The reaction Ta-O + NH3 → Ta-NH2 + H-O of one molecule with one Ta-O bond in amorphous Ta2O5 (at one 2.04 Å bond picked for a low transition state, with the attacked Ta bonded to 6 O, and the leaving O to 2 Ta at an angle of 159° to the bond) was studied in r2SCAN+rVV10 (remark: barely checked against measurements; a learned potential made the glass; other bonds change too; probably about 0.2 eV too low, to judge by coupled cluster on molecules; the search is unsure in glasses with a metal; the attacked bond doesn't fully break; a higher saddle may lie on the way), where its activation barrier (from the molecule's lowest state beside the bond) equals 0.74 eV.

CHCOH adsorbed on the Ir(211) surface was studied in r2SCAN+rVV10//rev-vdW-DF2 (remark: the same calculation in rev-vdW-DF2 missed its lab check), where its adsorption energy (negative if bound) equals -4.55 eV and its formation energy (against CH4(g), H2O(g) and H2(g)) equals 1.44 eV.

Within harmonic transition-state theory on r2SCAN+rVV10//rev-vdW-DF2, MoBr$_4$(a) → MoBr$_3$(a) + Br(a) on the Mo(110) surface with a preadsorbed nitrogen density of 8.0 atoms/nm² (supercell area of 1.12 nm²) (remark: the same calculation in rev-vdW-DF2 missed its lab check on clean surfaces' barriers; the layer rearranges into a higher form than its reference, and a lower one may exist; an adsorbed state may be short-lived; it may split as it lands; the saddle has no imaginary mode on a rigid slab) is found to have a log10 of the forward rate constant in s⁻¹ (200 °C) of 7.2, a log10 of the forward rate constant in s⁻¹ (300 °C) of 8.1 and a log10 of the forward rate constant in s⁻¹ (400 °C) of 8.8.

bare Nb(110) was studied in r2SCAN+rVV10, where its work function equals 4.67 eV.

an isolated pair of neutral Ba and W atoms (lowest electronic state found, relative to the separate atoms) was studied in scalar-relativistic CCSD(T) (remark: not checked against measurements; lacks spin-orbit coupling, which matters here), where its interaction energy (1.2 Å apart) equals 136.2 eV, its interaction energy (1.3 Å apart) equals 89.41 eV, its interaction energy (1.4 Å apart) equals 58.84 eV, its interaction energy (1.5 Å apart) equals 38.28 eV, its interaction energy (1.6 Å apart) equals 24.39 eV and its interaction energy (1.8 Å apart) equals 9.156 eV.

Within ωB97M-V//ωB97X-D3(BJ), gaseous SiCpH2⁺ (cation of: (cyclopentadienyl)dihydridosilicon) is found to have a ground-state spin multiplicity of 1.

Within scalar-relativistic r2SCAN, the isolated neutral Ne–Pb diatomic system (energetically most favorable electronic state identified) is found to have a highest occupied orbital energy (0.25 Å apart) of -1.81 eV, a highest occupied orbital energy (0.3 Å apart) of -3.10 eV, a highest occupied orbital energy (0.35 Å apart) of -4.11 eV, a highest occupied orbital energy (0.4 Å apart) of -4.21 eV, a highest occupied orbital energy (0.45 Å apart) of -4.60 eV and a highest occupied orbital energy (0.5 Å apart) of -5.45 eV.

gaseous SiCl(OMe)2⁻ (singlet, anion of: chlorodimethoxosilicon) was studied in ωB97X-D3(BJ), where its zero-point energy equals 2.338 eV.

Within r2SCAN, Mg-Ta co-doped wurtzite GaN with 8.33% Mg and 4.17% Ta on the cation sites (single-domain, fully relaxed Ga$_{42}$Mg$_4$Ta$_2$N$_{48}$ supercell, one special quasi-random structure) (remark: not checked against measurements) is found to have an elastic constant C11 of 332 GPa, an elastic constant C12 of 127 GPa, an elastic constant C13 of 99 GPa, an elastic constant C33 of 351 GPa and an elastic constant C44 of 90 GPa.

A Ga atom (with a share of the trapped electrons; neighbours O at 1.84, 1.89 and 2.01 Å; nearest metal Ga at 2.42 Å; 2.49 Å from the defect) at an O vacancy holding one H (charge -1; as H on metal; the missing O was bonded to 3 Ga; nearest metals Ga at 1.8 Å, Ga at 2.4 Å, Ga at 2.5 Å, Ga at 2.6 Å and Zn at 3.0 Å) in amorphous Ga-Zn mixed oxide with a molar Ga-to-Zn ratio of 2:1 was studied in LAK ΔSCF on r2SCAN geometries (remark: not checked against measurements; a learned potential made the glass; metals trap two of the electrons, and in HSE06 such forms are almost never as stable as charge +1; without the cell's charged background, about 0.2 eV higher per unit of positive charge), where its core-level Ga 2p binding-energy shift (relative to its element's mean in the defect-free film) equals -0.54 eV.

2H-WS2 (P63/mmc) with V on 4.17% of the W sites (7.7×10²⁰ cm⁻³) (bulk layered crystal, periodic array of neutral dopants, at the undoped r2SCAN+rVV10 lattice, no spin-orbit coupling) was studied in LAK on r2SCAN+rVV10 geometries (remark: not checked against measurements), where its energy of the conduction valley at 0.25 of the way from K to H relative to the band edge (undoped host) equals 0.163 eV and its change on doping in the energy of the conduction valley at 0.25 of the way from K to H relative to the band edge equals -0.034 eV.

[Mn(C$_3$H$_4$N$_2$)(H$_2$O)$_5$]²⁺(aq) (octahedral, sextet, ligand bound by 1 ring N, protonated at ring N; ligand, in any protonation state: pyrazole) was studied in ωB97M-V/SMD//B3LYP-D4 with no outer waters, where its intrinsic atomic orbital charge on Mn equals 1.46 e, its intrinsic atomic orbital charge on the pyrazole ligand equals 0.11 e, its mean intrinsic atomic orbital charge per water ligand equals 0.09 e, its intrinsic atomic orbital charge on the most positive H equals 0.435 e and its spin population on Mn equals 4.80.

Within HSE06 on r2SCAN geometries, an O atom (bonded to 2 Ga and 1 Zn; 3.28 Å from the defect) at an O vacancy (charge 0; the missing O was bonded to 1 In, 1 Ga and 1 Zn; nearest metals Zn at 1.7 Å, In at 2.0 Å, Ga at 2.6 Å, Zn at 3.2 Å and Ga at 3.6 Å) in a-In–Ga–Zn–O with cation ratio In:Ga:Zn = 1:3:2 (remark: such values missed their lab check; a learned potential made the glass) is found to have a quadrupole coupling C_Q of ¹⁷O of 5.81 MHz.

A vacancy–C defect pair (V$_\text{O}$–C$_\text{N}$) in sinoite (Si$_2$N$_2$O) (charge +2, spin 1/2, about C1 symmetry, nucleus: N with 3 Si at 1.71 to 1.74 Å, 2.84 Å from the atom with the most spin) was studied in DD-PBE0 on HSE06 geometries, where its isotropic ¹⁴N hyperfine coupling a equals 6.62 MHz, its axial ¹⁴N hyperfine coupling b (A∥ = a + 2b) equals 1.58 MHz, its quadrupole coupling eQVzz/h of ¹⁴N equals -2.17 MHz and its net spin on the atom (in its Voronoi cell) equals 0.028 electrons.

A Te-on-O substitution (Te$_\text{O}$) in wurtzite ZnO [P6$_3$mc] (charge 0, atom: O with 5 Zn at 2.00 to 2.59 Å, 5.1 Å from the defect) was studied in r2SCAN, where its Bader charge of O (ground state) equals -1.29 e and its change in the Bader charge of O (from the perfect crystal) equals -0.02 e.

Within r2SCAN, Te on O's site in monoclinic HfO2 [P21/c] (charge 0, on the O site with 3 Hf at 2.04 to 2.14 Å, atom: O with 4 Hf at 2.03 to 2.27 Å, 4.4 Å from the defect) is found to have a Bader charge of O (ground state) of -1.32 e and a change in the Bader charge of O (from the perfect crystal) of 0.03 e.